{"formula": "amorphous In-Ga-Zn oxide (In:Ga:Zn = 5:1:6)", "case": "O atom (bonded to 1 In and 3 Zn; 2.64 Å from the defect) at an O vacancy holding two H (charge 0; as two H on metals; the missing O was bonded to 1 In and 3 Zn; nearest metals Zn at 1.9 Å, Zn at 1.9 Å, In at 2.1 Å, Zn at 2.2 Å and In at 3.6 Å)", "xc": "HSE06 on r2SCAN geometries", "remark": "such values missed their lab check; a learned potential made the glass", "NQCC C_Q for ¹⁷O [MHz]": 4.58}
{"formula": "polar orthorhombic (Pca21) Hf0.5Zr0.5O2 with Ti on 12.5% of the cation sites", "case": "(111) film at 0% biaxial strain, one quasi-random Hf14Zr14Ti4O64 cell", "xc": "r2SCAN+rVV10", "mean Z* of Ti [e]": 5.28, "mean Z* of Hf [e]": 5.31, "mean Z* of Zr [e]": 5.37, "mean Z* of O [e]": -2.67}
{"formula": "H transfer from adsorbed SiH2F to the Mo/Si-terminated tetragonal MoSi2(110) surface to give SiHF* and H*", "xc": "optB88-vdW//rev-vdW-DF2", "remark": "the same calculation in rev-vdW-DF2 missed its lab check", "activation energy from the adsorbed reactant [eV]": 0.36}
{"formula": "H-terminated Si(100)-(2×1), one H per surface dimer atom", "case": "reaction Si-H* + Hf(NEtMe)4 → Si-NEtMe* + HfH(NEtMe)3 (Hf(NEtMe)4 = tetrakis(ethylmethylamido)hafnium), cell footprint 1.18 nm², gas pressure set to 10 Pa", "xc": "transition-state theory on r2SCAN+rVV10", "remark": "this method missed its lab check on sticking probabilities; a higher saddle may lie on the way; an unconfirmed saddle; crowded by its periodic images; from a constrained structure, not a true saddle; with estimated vibrations", "log10 of the site-normalized net reaction rate in s⁻¹ at 150 °C, with competing channels neglected": -8.4, "log10 of the site-normalized net reaction rate in s⁻¹ at 250 °C, with competing channels neglected": -7.7, "log10 of the site-normalized net reaction rate in s⁻¹ at 350 °C, with competing channels neglected": -7.2, "log10 of the site-normalized net reaction rate in s⁻¹ at 450 °C, with competing channels neglected": -6.9}